Q: What does r²SCAN give for Au-197 Moessbauer spectrometry of Pt$_{2}$Au$_{2}$Zn$_{3}$ (#12)?
A: The Mössbauer quadrupole splitting of gold is 2.16 mm/s, the Au-site V$_{zz}$ is 20.0 ×10²¹ V/m² and the η$_{Q}$(Au) is 0.34.

Q: What does r²SCAN give for Au-197 Moessbauer spectrometry of Ba$_{3}$RhAu (#11)?
A: The Mössbauer quadrupole splitting of gold is 0.71 mm/s, the Au-site V$_{zz}$ is 5.86 ×10²¹ V/m² and the η$_{Q}$(Au) is 0.98.